Simulation summary

[DFT (PBEsol)] In2GaAl2P5 (I-4m2, #119): total (electronic + ionic) dielectric constant = 12.3
[DFT (r2SCAN)] Li4Sn2Se3STe2 (P1, #1): total (electronic + ionic) dielectric constant = 8.3
[DFT (r2SCAN)] In5GaAl2O12 (P1), +2% biaxial strain in the (100) plane: total (electronic + ionic) dielectric constant = 12.3
[r²SCAN+D3(BJ)-ATM] BaAgAuF6 (C2) (remark: doubtful): total (electronic + ionic) dielectric constant = 9.2
[DFT (r2SCAN)] Mg3AlGaS6 (R3m, #160) (remark: doubtful): total (electronic + ionic) dielectric constant = 11.2
[DFT (r2SCAN)] NaLiCuPS4 (I-4, #82), (001) biaxial strain, ε = -0.8%: total (electronic + ionic) dielectric constant = 8.0
[DFT (r2SCAN)] LaInTe2 (R3m, #160): total (electronic + ionic) dielectric constant = 29.0
[DFT (PBEsol)] KLaO2 (R3m, #160): total (electronic + ionic) dielectric constant = 17.8
[DFT (PBEsol)] CsCaP (P4/nmm, #129), under 4 GPa pressure: total (electronic + ionic) dielectric constant = 11.0
[DFT (PBEsol)] Hf3GeO8 (Immm, #71) (remark: doubtful: two programs disagree under PBEsol): total (electronic + ionic) dielectric constant = 29.0
[DFT (PBEsol)] Sr2Ag2AsPO8 (Amm2, #38), under uniaxial strain of +2% in the [010] direction: total (electronic + ionic) dielectric constant = 10.3
[DFT (PBEsol)] delafossite YCuO2 (R-3m): total (electronic + ionic) dielectric constant = 10.9